DFT results

Crystal & Space group & Case & Method & Remark & Result \\
\hline
(1 0 1)-oriented BaCo$_2$As$_2$ surface & #139 & slab thickness = 7.4 Å & WC & - & magnetic moment 0.00 μ_B/atom \\
BaSrHf₂O₆ & #123 & - & r2SCAN & doubtful & enthalpy of formation -3.63 eV atom⁻¹ \\